## Co3Bi2S2 (space group I213), (110) surface
DFT-r2SCAN results
remark: on the second side of (110), C next to Co, O to Bi and Co
kinetic barrier to dissociative adsorption of CO2 gas with the r2SCAN meta-GGA: 0.57 eV
kinetic barrier to dissociation of surface-bound CO2 with the r2SCAN meta-GGA: 1.04 eV
energy of the CO2 dissociation transition state with the r2SCAN functional: 0.57 eV
E_ads(dissociated CO2, adjacent fragments, r2SCAN): -0.25 eV

## LiNi5Sn3 (10-10) (space group P6322, hexagonal)
DFT-r2SCAN results
remark: on (10−10), with the saddle 0.23 eV below the gas
kinetic barrier to dissociative adsorption of CO2 gas with the r2SCAN meta-GGA: 0.00 eV

## SrHg2In (010) (space group Cmcm, orthorhombic)
DFT-r2SCAN results
remark: on (010), C next to Sr, O to Hg and Sr
kinetic barrier to dissociative adsorption of CO2 gas with the r2SCAN meta-GGA: 0.56 eV
kinetic barrier to dissociation of surface-bound CO2 with the r2SCAN meta-GGA: 1.11 eV
energy of the CO2 dissociation transition state with the r2SCAN functional: 0.56 eV
E_ads(dissociated CO2, adjacent fragments, r2SCAN): 0.53 eV

## MgCr2Pt9 (113) (space group P4/mmm, tetragonal)
DFT-r2SCAN results
remark: on (113), C next to Pt, O to Cr
kinetic barrier to dissociative adsorption of CO2 gas with the r2SCAN meta-GGA: 0.42 eV
kinetic barrier to dissociation of surface-bound CO2 with the r2SCAN meta-GGA: 1.19 eV
energy of the CO2 dissociation transition state with the r2SCAN functional: 0.42 eV
E_ads(dissociated CO2, adjacent fragments, r2SCAN): -0.41 eV